Calculated properties

crystal & space group & system & functional & calculated band gap [eV] & lab value \\
\hline
Rh6NiPt & Cmmm, No. 65 & - & HSE06 & 0.00 & - \\
Ba2LaTaO6 & P21/c, No. 14 & -1.2% biaxial strain in the (010) plane & HSE06 & 5.11 & - \\
Rb3Cs3Cd6AsP5 & P31m, No. 157 & -1.5% uniaxial strain along [1-100] & revPBE0 & 1.50 & - \\
Mg2TaPt4Si3 & P-4m2, No. 115 & - & HSE06 & 0.00 & - \\
Ca2LaBiO6 & C2/m, No. 12 & - & evGW0@r2SCAN & 3.50 & - \\
YGe3 & I4/mmm, No. 139 & - & HISS & 0.00 & - \\
Rb4TeSSe4 & Cm, No. 8 & +2.4% biaxial strain in the (100) plane, other dimensions held & HSE06 & 1.79 & - \\
Ag2PdSn & P21/m, No. 11 & +1.5% shear strain between [010] and [100] & PBEsol & 0.00 & - \\
VNbO5 & P4/nmm, No. 129 & - & MN12-SX & 3.10 & - \\
TaPt3Se8 & C2/m, No. 12 & -0.8% uniaxial strain along [001] & HSE06+D3(BJ) & 0.00 & - \\
Ru2Ge3 & R-3c, No. 167 & -0.5% biaxial strain in the (10-10) plane & PBEsol+DMFT & 0.00 & unstrained Ru2Ge3 (tetragonal high-temperature phase, P-4c2): band gap = 0.34 eV (high-temperature phase, gap derived from resistivity, resistivity vs temperature) \\
Mo4Ru6CoNi & Cm, No. 8 & +0.75% uniaxial strain along [001] & HISS & 0.00 & - \\